crystal & case & functional & remark & change in adsorption energy relative to the clean surface (positive = weaker binding) [eV] \\
\hline
Rh(acac)(CO)2 adsorbed on Rh(111) precovered with 15.9 Zn per nm² & 1.57 nm² cell, acac: acetylacetonate & RPBE//rev-vdW-DF2 & the same calculation in rev-vdW-DF2 missed its lab check on clean surfaces; it binds differently on the clean surface & 1.13 \\